crystal; system; method; remark; molecular adsorption energy (negative if bound) [eV]
amorphous SiO2 film surface with an areal OH density of 4.1/nm²; "tetrakis(ethylmethylamido)hafnium adsorbed on a full inhibitor layer of (dimethylamino)trimethylsilane (bound by SiMe3(NMe2) + H* → SiC3H9* + C2H7N; 2.8 per nm²), 1.45 nm² cell"; HSE06-D3(BJ)//r2SCAN+rVV10; "not checked against measurements; one patch of a glass that a learned potential made; the slab has a lower form"; -0.77